{"compound": "ZnNi6Ti5", "space_group": "Immm", "method": "r2SCAN", "L* value": 73, "redness (a*)": -2, "b*": -6, "CIELAB chroma C*": 6}
{"compound": "Cu2AsTeSe2", "space_group": "Cmc21", "method": "r2SCAN", "L* value": 69, "redness (a*)": -4, "b*": -3, "CIELAB chroma C*": 5}
{"compound": "GaZr3", "space_group": "Pm-3n", "method": "r2SCAN", "L* value": 82, "redness (a*)": 3, "b*": 0.00, "CIELAB chroma C*": 3}
{"compound": "Al3Rh2La", "space_group": "Cmcm", "method": "r2SCAN", "L* value": 77, "redness (a*)": -2, "b*": 7, "CIELAB chroma C*": 7}
{"compound": "AlMoSc", "space_group": "Imma", "method": "r2SCAN", "L* value": 80, "redness (a*)": 0.00, "b*": 3, "CIELAB chroma C*": 3}
{"compound": "AmLi3P2", "space_group": "P-3m1", "method": "r2SCAN", "L* value": 56, "redness (a*)": 6, "b*": -4, "CIELAB chroma C*": 7}
{"compound": "La6SiP2S3", "space_group": "C2/m", "method": "r2SCAN+rVV10", "L* value": 56, "redness (a*)": -2, "b*": -8, "CIELAB chroma C*": 8}
{"compound": "CuPt6Pd2", "space_group": "P-6m2", "method": "r2SCAN", "L* value": 87, "redness (a*)": 2, "b*": 2, "CIELAB chroma C*": 3}
{"compound": "Al4NiSc", "space_group": "Cmcm", "method": "r2SCAN", "L* value": 81, "redness (a*)": -1, "b*": 0.00, "CIELAB chroma C*": 1}
{"compound": "CuMoTiHf", "space_group": "F-43m", "method": "r2SCAN", "L* value": 80, "redness (a*)": 2, "b*": 6, "CIELAB chroma C*": 6}
{"compound": "TiHf4Sc", "space_group": "C2", "method": "r2SCAN", "L* value": 80, "redness (a*)": -2, "b*": 1, "CIELAB chroma C*": 2}
{"compound": "Zn2TiMg", "space_group": "P4/mmm", "method": "r2SCAN", "L* value": 78, "redness (a*)": -3, "b*": 1, "CIELAB chroma C*": 3}
{"compound": "Mo3Ta4", "space_group": "C2/m", "method": "r2SCAN", "L* value": 79, "redness (a*)": 0.00, "b*": 2, "CIELAB chroma C*": 2}
{"compound": "Ca2NiGa3", "space_group": "P63/mmc", "method": "r2SCAN", "L* value": 78, "redness (a*)": 4, "b*": 0.00, "CIELAB chroma C*": 4}
{"compound": "Th3P4-type La3Te4", "method": "r2SCAN+rVV10", "L* value": 65, "redness (a*)": -6, "b*": 0.00, "CIELAB chroma C*": 6}
{"compound": "VTaP", "space_group": "Pnma", "method": "r2SCAN", "L* value": 79, "redness (a*)": 2, "b*": 3, "CIELAB chroma C*": 4}
{"compound": "YZrGa", "space_group": "I4/mmm", "method": "r2SCAN", "L* value": 74, "redness (a*)": 8, "b*": 10, "CIELAB chroma C*": 12}
{"compound": "Sr2RuRhGe2", "space_group": "P-4m2", "method": "r2SCAN", "L* value": 70, "redness (a*)": 3, "b*": 5, "CIELAB chroma C*": 6}
{"compound": "MnFe2", "space_group": "Cmcm", "method": "r2SCAN", "L* value": 78, "redness (a*)": 0.00, "b*": 1, "CIELAB chroma C*": 1}
{"compound": "Sn4AgPt3Y2", "space_group": "P-4m2", "method": "r2SCAN", "L* value": 74, "redness (a*)": 1, "b*": 3, "CIELAB chroma C*": 3}
{"compound": "Mg2Nd", "space_group": "Fd-3m", "method": "r2SCAN", "L* value": 77, "redness (a*)": 0.00, "b*": -3, "CIELAB chroma C*": 3}
{"compound": "Rh6CaGe3Sb", "space_group": "P-6m2", "method": "r2SCAN", "L* value": 77, "redness (a*)": 2, "b*": 3, "CIELAB chroma C*": 4}
{"compound": "In8PdMg2", "space_group": "P4/mmm", "method": "r2SCAN", "L* value": 94, "redness (a*)": 0.00, "b*": 0.00, "CIELAB chroma C*": 0.00}
{"compound": "BiRh6Mg5", "space_group": "Cmmm", "method": "r2SCAN", "L* value": 79, "redness (a*)": 1, "b*": 3, "CIELAB chroma C*": 3}